{"compound": "surface site with coordination number 5 on α-AlF3(01-12)", "system": "ligand transfer F* + GaCl3 → Cl* + GaFCl2, which hands Cl to a top Al atom (originally bonded to 5 F), 1.92 nm² cell", "method": "rev-vdW-DF2//r2SCAN+rVV10", "remark": "r2SCAN+rVV10 missed its lab check on barriers; no saddle was found; the ligand ends on another atom", "energy barrier from the adsorbed state [eV]": 2.10}
{"compound": "adsorbate-free Mo (110) facet", "system": "Cl atom (bonded to Si) of intact adsorbed Si(nPr)Cl3, coverage 0.89 per nm²", "method": "r2SCAN ΔSCF on r2SCAN+rVV10 geometries", "remark": "not checked against measurements; at best metastable, as a reacted form is lower", "initial-state part of the Cl 2p3/2 shift (relative to Cl bonded to Si in gaseous Si(nPr)Cl3, after adding the adsorbate-free surface's work function) [eV]": 1.16}
{"compound": "gaseous AsBr3⁻", "system": "doublet, anion of: arsenic tribromide", "method": "ωB97X-D3(BJ)", "zero-point vibrational energy [eV]": 0.049}
{"compound": "isolated neutral Mo–Xe atom pair", "system": "lowest electronic state found, relative to the separate atoms", "method": "scalar-relativistic PBE0", "remark": "not checked against measurements", "interatomic potential energy U(r) at r = 1.4 Å [eV]": 60.02, "interatomic potential energy U(r) at r = 1.5 Å [eV]": 40.76, "interatomic potential energy U(r) at r = 1.6 Å [eV]": 27.85, "interatomic potential energy U(r) at r = 1.8 Å [eV]": 13.16, "interatomic potential energy U(r) at r = 2 Å [eV]": 6.396, "interatomic potential energy U(r) at r = 2.2 Å [eV]": 3.377}
{"compound": "RhClBr⁺ formation from gas-phase RhClBr2 (e⁻ + RhClBr2 → RhClBr⁺ + Br + 2e⁻)", "method": "ωB97M-V//ωB97X-D3(BJ)", "remark": "not checked against measurements; a ground state's spin is unsure", "0 K thermochemical threshold energy [eV]": 11.46}
{"compound": "5-fold site on the GaF3(01-12) surface", "system": "ligand transfer F* + Si(CH3)4 → CH3* + SiF(CH3)3, which hands CH3 to a top Ga atom (originally bonded to 5 F), 2.01 nm² cell", "method": "r2SCAN+rVV10", "remark": "this method missed its lab check on barriers", "energy barrier from the adsorbed state [eV]": 0.76, "saddle-point energy relative to the separated reactants [eV]": -0.34, "Ea,rev (from the adsorbed products) [eV]": 1.28, "overall energy barrier, desorption included (largest energy rise from any state to any later state) [eV]": 1.55}
{"compound": "monoclinic HfO2(001) film on an amorphous SiO2 substrate", "system": "O atom (bonded to 1 H at 0.96 Å and 2 Hf at 2.10 to 2.15 Å; bonded to the added H; 0.5 Å into the monoclinic HfO2 from the interface) at interstitial H (charge +1; 0.4 Å into the amorphous SiO2 from the interface) in a stack", "method": "r2SCAN ΔSCF on HSE06 geometries", "remark": "atoms' shifts narrowly missed their lab check; one small model of the interface", "EB(O 1s) − mean EB(O 1s, interior of defect-free monoclinic HfO2) [eV]": 2.08}
{"compound": "reaction Ti(N(CH3)2)4* → Ti(CH3NCH2)(N(CH3)2)3* + H* on Si-terminated C49-TiSi2(021) (axes a < c < b)", "method": "harmonic transition-state theory on RPBE//rev-vdW-DF2", "remark": "the reactant is unbound in this method, so this means little", "log10 of the forward rate constant in s⁻¹ at 200 °C": 2.9, "log10 of the forward rate constant in s⁻¹ at 300 °C": 4.7, "log10 of the forward rate constant in s⁻¹ at 400 °C": 6.0}
{"compound": "monoclinic zirconium(IV) oxide", "system": "F–C complex (F(O)–C(O)), in its lowest form at each charge", "method": "DD-r2SCAN", "remark": "not checked against measurements", "lowest diagonal component of the elastic dipole tensor in its principal axes, for charge state -1 and a Fermi level at the valence band edge (positive if it swells the crystal) [eV]": 6.1, "intermediate principal value of the elastic dipole tensor (positive = expansive) for charge state -1, Fermi level at the VBM [eV]": 7.4, "largest principal elastic dipole component, q = -1, Fermi level referenced to and set at the VBM (positive sign for lattice dilation) [eV]": 13.9}
{"compound": "gas-phase dissociation AlH2(nBu)⁺ → AlH(nBu)⁺ + H", "method": "ωB97M-V//ωB97X-D3(BJ)", "remark": "not checked against measurements", "dissociation energy at 0 K [eV]": 0.92}
{"compound": "the reaction SiIN(CH3)2* → N(CH3)2* + SiI* on Si-terminated tetragonal WSi2(112)", "method": "RPBE//rev-vdW-DF2", "remark": "not checked against measurements", "energy change of the surface reaction, each species adsorbed on its own [eV]": -0.38}
{"compound": "amorphous In2O3", "system": "O atom (neighbours In at 2.05 Å (which has 6 O), In at 2.11 Å (6 O), In at 2.20 Å (6 O), In at 2.23 Å (6 O)), defect-free, quenched sample 4, 1 eV broadening, energy scale calibrated to ZnO's measured peak", "method": "r2SCAN with a full core hole", "remark": "not checked against measurements; a learned potential made the glass", "O K-edge XAS peak cross-section (1st of 2 peaks) [Mb]": 1.04, "O K-edge absorption cross section at the 2nd of 2 peaks [Mb]": 0.98}
{"compound": "transition state of the gas-phase addition Nb((CH3)3CN)(N(CH3)2)3 + H2 → NbH((CH3)3CNH)(N(CH3)2)3", "system": "singlet path", "method": "ωB97X-D3(BJ)", "imaginary frequency magnitude [cm^-1]": 1451, "bond length d_Nb–H of the additional bond between the two reacting species [angstrom]": 1.92, "Mayer bond order of the additional Nb–H bond between the two reactants": 0.28, "Hirshfeld fragment charge (first reactant) [e]": 0.09}
{"compound": "tantalum(IV) carbide", "space_group": "Fm-3m", "system": "randomly distributed O_C substitutional defects, 12.0 per 100 lattice sites, or 24% of the C sites", "method": "DFT-PBEsol", "RMS atomic displacement from lattice sites [angstrom]": 0.16, "largest principal strain against the perfect crystal at equal volume (in any cell, uncertain by up to 2 points) [%]": 0.5}
{"compound": "reduced-density amorphous InGaZnO4 (ρ = 4.75 g cm⁻³)", "system": "O atom (bonded to 1 Ga and 2 Zn; 2.93 Å from the defect) at an O vacancy (charge +2; the missing O was bonded to 2 In and 1 Ga; nearest metals In at 2.1 Å, In at 2.3 Å, Ga at 2.7 Å, Ga at 3.3 Å and Ga at 3.9 Å)", "method": "HSE06 on r2SCAN geometries", "remark": "such values missed their lab check; a learned potential made the glass", "¹⁷O quadrupole coupling C_Q (eQV_zz/h) [MHz]": 4.43}
{"compound": "L10 PtZn", "space_group": "P4/mmm", "system": "r2SCAN structure", "method": "DFT-PBEsol", "ballistic conductance per unit area across the (001) plane [×10¹⁵ S/m²]": 0.860, "ballistic conductance per unit area across the (100) plane [×10¹⁵ S/m²]": 0.656, "ballistic conductance per unit area across the (110) plane [×10¹⁵ S/m²]": 0.603, "ballistic conductance per unit area across the (101) plane [×10¹⁵ S/m²]": 0.716, "ballistic conductance per unit area across the (111) plane [×10¹⁵ S/m²]": 0.673}
{"compound": "amorphous In-Ga-Zn oxide (In:Ga:Zn = 1:1:2)", "system": "O atom (bonded to 2 In and 2 Zn; 3.17 Å from the defect) at an O vacancy (charge 0; the missing O was bonded to 1 In, 1 Ga and 1 Zn; nearest metals Ga at 1.4 Å, In at 1.8 Å, Zn at 2.4 Å, Zn at 3.2 Å and Zn at 3.3 Å)", "method": "LAK on r2SCAN geometries", "remark": "such values missed their lab check; a learned potential made the glass", "¹⁷O quadrupole coupling C_Q (eQV_zz/h) [MHz]": 2.15}
{"compound": "niobium disilicide", "space_group": "P6_222", "system": "randomly distributed Nb_Si substitutional defects, 5.8 per 100 lattice sites, or 9% of the Si sites", "method": "r2SCAN on PBEsol geometries", "approx. Nb share of PDOS(EF) [%]": 87, "approx. Si share of PDOS(EF) [%]": 13}
{"compound": "a shorted capacitor of polar (Pca21) Hf0.5Zr0.5O2 (001) on W(110) and under Mo(110)", "system": "8 cation planes thick, ordered alloy, bcc W and bcc Mo strained to fit the film, abrupt single-domain model, polarization counted from cubic fluorite", "method": "LDA on r2SCAN+rVV10 geometries", "remark": "not checked against measurements; sensitive to the k-mesh; such voltages were far off in lab checks, mostly with the wrong sign", "built-in bias from the top-minus-bottom electron barrier difference at zero electric displacement [V]": -0.15}
{"compound": "gas-phase reaction CoCl2(tmeda) + H2O → CoCl(OH)(tmeda) + HCl", "system": "tmeda: tetramethylethylenediamine", "method": "ωB97M(2)//PBE0-D3(BJ)", "remark": "not checked against measurements", "reaction enthalpy ΔHr at T = 298 K [kJ mol⁻¹]": 98.0}
{"compound": "substitutional Mn on Ni sites at the NiAl(110)/O-terminated α-quartz SiO2(0001) coincidence interface", "system": "substituting for Ni 1.6 Å from the interface plane, one solute atom per 1.74 nm², matched at 15:8 surface cells, rotated by 30°, SiO2 strained by 2.9% and 0.8%", "method": "DFT-r2SCAN", "remark": "not checked against measurements; an idealized interface, with no sites tried inside the SiO2; the partner has distorted", "impurity segregation energy with respect to a substitutional lattice site in bulk NiAl (negative if bound) [eV]": -1.55}
{"compound": "transformation of H3PO4 plus Si(OH)3(OSiH3) into H2O plus Si(OH)2(OSiH3)(OP(O)(OH)2) under aqueous conditions", "system": "undissociated molecules at 1 mol/L in pure water, no explicit solvent", "method": "LC-ωPBE-D3(BJ)/SMD//B3LYP-D4", "remark": "checked against only a few measurements", "free energy of reaction ΔGr (T = 25 °C) [kJ mol⁻¹]": 3.9}
{"compound": "CuAu-ordered Ga0.5Al0.5As", "space_group": "P-4m2", "system": "substitutional Ir impurity at the Al site, an ordered alloy", "method": "r2SCAN with HSE06 band edges", "highest thermodynamically stable charge state [e]": 2}
{"compound": "attack of HF2⁻, accompanied by NH4⁺, that cleaves the Si–O bond of Si(OSiH3)F2-OSiH3 (a molecular model of SiO2) in water", "system": "3 further explicit waters, etchant at 1 mol/L, its parts already together, associative path", "method": "r2SCAN-D4/SMD//B3LYP-D4", "remark": "this method missed its lab check", "Gibbs free energy of the reactant complex relative to the separated reactants at 25 °C [kJ mol⁻¹]": 19.2, "ΔG_TS1 relative to the sum of the isolated reactants (Si–F bond making, T = 25 °C) [kJ mol⁻¹]": 20.7, "G(first intermediate, adduct) − G(separated reactants) at 25 °C [kJ mol⁻¹]": 3.3, "Gibbs free energy of TS2 (Si–F bond formation and 3 H transfers) relative to the separated reactants at 25 °C [kJ mol⁻¹]": 20.7, "ΔG(separated reactants → adduct Int2) at 25 °C [kJ mol⁻¹]": -5.5, "free energy of the third transition state (Si-O bond breaking) with respect to the isolated reactants at 25 °C [kJ mol⁻¹]": 11.5}